Within HSE06, N replacing O near the interface of an amorphous Al$_{2}$O$_{3}$ layer on amorphous InGaZnO$_{4}$ (0.2 Å into the a-InGaZnO$_{4}$ from interface 1) (remark: one site in one model; shallow levels aren't counted; includes a wider rearrangement of the stack) is found to have a q(E$_{F}$ = E$_{VBM}$), a-InGaZnO$_{4}$ of 4 e and a q at E$_{F}$ = E$_{CBM}$ of amorphous InGaZnO$_{4}$ of -1 e.